Q: What does G0W0@r2SCAN + r2SCAN+rVV10 relaxation energies give for P on Ga's site in zinc-blende GaSb (F-43m) (remark: an unsure finite-size correction; a charge may not be stable; spin-orbit coupling matters here, and is left out; not converged with the cell's size; not checked against measurements)?
A: The ε(+1/+2) − Ev is 0.20 eV.

Task: estimate the HSE06 result for the N_O defect in melt-quenched amorphous InGaZnO₄ (quench rate: 3 K/ps) (at an O site originally bonded to Zn at 1.97 Å, In at 2.10 Å, In at 2.27 Å, In at 2.45 Å) (remark: a learned potential made the glass; not checked against measurements, and a related check on crystals missed; one site in one model).
Answer: ε(−1/+1) − Ev 1.74 eV

Task: estimate the HSE06 result for N on Si's site in β-Si3N4 (P63/m) (in its lowest form at each charge) (remark: not checked against measurements).
Answer: ε(0/+1) − Ev 1.18 eV, ∂(ε(+1/0) − E_VBM)/∂P 35 meV/GPa and pressure coefficient of the (+1/0) transition level relative to the conduction band, as depth below the CBM -21 meV/GPa

Task: estimate the G0W0@r2SCAN + r2SCAN relaxation energies result for Asᵢ in cubic cadmium sulphide (No. 216) (remark: a lower state may be missing; the guest may have taken a host atom's site; an unsure finite-size correction; a charge may not be stable; not converged with the cell's size; not checked against measurements).
Answer: ε(+2/+3) − Ev 0.77 eV

Measurements on Ge (Fd-3m) find a defect level above the valence band of 0.44 eV (for Ni, double acceptor, second ionization level) and a defect level below the conduction band of 0.303 eV (for Ni, double acceptor, substitutional, -/2-, DLTS).
Q: What does HISS give for Ni on Ge's site in diamond-cubic Ge (Fd-3m) (net spin 1 μB at charge -1 and 2 μB at charge -2) (remark: the spin is unsure; this method missed its lab check)?
A: The ε(−2/−1) − Ev is 0.40 eV and the Ec − ε(−2/−1) is 0.66 eV.

Q: What does r²SCAN give for nitrogen incorporated in place of oxygen in an amorphous oxide of In, Ga and Zn in the atomic ratio 5:1:6 (at an O site originally bonded to In at 1.99 Å, In at 2.19 Å, In at 2.20 Å, In at 2.24 Å) (remark: a learned potential made the glass; not checked against measurements, and a related check on crystals missed; one site in one model)?
A: The ε(−1/+1) − Ev is 0.20 eV.

Task: estimate the r2SCAN+rVV10 + spin-orbit coupling result for V_Te in free-standing monolayer 2H-WTe₂ (remark: such values missed their lab check).
Answer: ε(0/+2) − Ev -0.68 eV, Ec − ε(0/+2) 1.54 eV, (+2/0) charge transition level relative to the vacuum level -5.27 eV, ε(−1/0) − Ev 0.91 eV, Ec − ε(−1/0) -0.06 eV and (0/-1) charge transition level relative to the vacuum level -3.68 eV

Q: What does HSE06 give for Mg_Zr in ferroelectric orthorhombic zirconium dioxide (remark: the host's gap may be too narrow)?
A: The ε(−2/0) − Ev is 1.41 eV and the Ec − ε(−2/0) is 4.12 eV.